Li2SrSiS4 (I-42m): theory against experiment

Band gap: calculated: HISS 4.24 eV; r²SCAN+rVV10 3.13 eV; hybrid DFT (HSE06) 3.78 eV; DFT (PBEsol) 2.57 eV; DD-r²SCANH with spin-orbit coupling 4.58 eV; r²SCANh 3.81 eV; WC 2.64 eV; optB86b-vdW 2.71 eV; TASK 4.18 eV; DFT (PBE) 2.74 eV; HSEsol 3.63 eV; DFT (r2SCAN) 3.19 eV | expt.: 3.94 eV (tetragonal)